Calculated properties

Task: estimate the DFT-r2SCAN result for hexagonal NaU3O5S3 (P-62m, no. 189).
Answer: formation energy from the elements -2.73 eV/atom

Task: estimate the DFT-r2SCAN result for Ni2Zr3B2N3 (I4/mmm).
Answer: mean Bader effective charge QB of Ni -0.24 e, mean Bader effective charge QB of Zr 2.03 e, mean Bader effective charge QB of B 0.28 e and mean Bader effective charge QB of N -2.05 e

Task: estimate the DFT-r2SCAN result for HfNb2AlC2 (P63/mmc).
Answer: magnitude of CQ(Nb) 26.7 MHz, maximum niobium nuclear quadrupole resonance (NQR) frequency 4.44 MHz, principal component of the electric field gradient at the aluminum site -4.16 ×10²¹ V/m², quadrupole asymmetry parameter for aluminum 0.00, magnitude of CQ(Al) 14.7 MHz and maximum aluminum nuclear quadrupole resonance (NQR) frequency 4.42 MHz

Task: estimate the DFT-HSE06 result for orthorhombic KFeF3 (Cmmm, no. 65).
Answer: theoretical E_gap 3.85 eV